formula & case & method & remark & log10 of the forward rate coefficient in s⁻¹ at 200 °C & log10 of the forward rate coefficient in s⁻¹ at 300 °C & log10 of the forward rate coefficient in s⁻¹ at 400 °C & log10(k$_{rev}$/s⁻¹) at 300 °C, per site at unit coverages \\
\hline
reaction Ru(PhEt)* → Ru* + PhEt* on Ru(0001) & PhEt: ethylbenzene & harmonic transition-state theory on optB88-vdW//rev-vdW-DF2 & the same calculation in rev-vdW-DF2 missed its lab check on barriers; DFT didn't follow the whole path & 2.8 & 4.3 & 5.4 & 2.5 \\